Simulation summary

compound	symmetry	system	theory	remark	result
rhombohedral In3Te2	#166	In_i center	r²SCAN+rVV10	-	binding energy of a single interstitial In atom -0.93 eV; ΔV on adding one In atom 48.2 Å3; change in the cell's net magnetic moment due to a single indium interstitial 0.00 μB
Hg3BeSe4	I-42m	-	HSE	-	calculated Eg (direct) 0.76 eV; calculated band gap with SOC 0.64 eV; ρ_calc 7.49 g/cm3; formation energy with respect to competing phases 29 meV atom⁻¹
Ti2Nb3Mo4	P-3m1	(01-12) surface	r²SCAN	-	specific surface energy 2.7 J m⁻²
trigonal Tm3N2	#164	(10-12) surface	r²SCAN+rVV10	-	E_vac − EF 2.7 eV
hexagonal ZrNiAl	#189	-	r²SCAN, from the Fermi surface	-	average Drude plasma frequency 2.85 eV
rhombohedral PrMg2Ni9	#166	(01-12) surface	r²SCAN	-	E_vac − EF 4.3 eV
tetragonal ScCu2Zn9	#141	-	r²SCAN	-	net magnetic moment μ 0.0 Bohr magnetons per atom
orthorhombic KMgCl3	-	-	r²SCAN+rVV10	-	hole polaron level above the VBM 2.69 eV; self-trapping energy EST of a hole 0.83 eV
HgBeTe2	I-42d	-	HSE	-	calculated Eg (direct) 1.89 eV; calculated band gap with SOC 1.59 eV
hexagonal Ta3SiC2	#194	(10-12) surface	r²SCAN	-	specific surface energy 2.0 J m⁻²
tetragonal Cd8Zn23CoTe32	#111	-	GGA-PBEsol	-	calculated band gap 0.6 eV
monoclinic Sb3O4F	#13	(1 0 0) surface	r²SCAN+rVV10	may be polar	specific surface energy 1.1 J m⁻²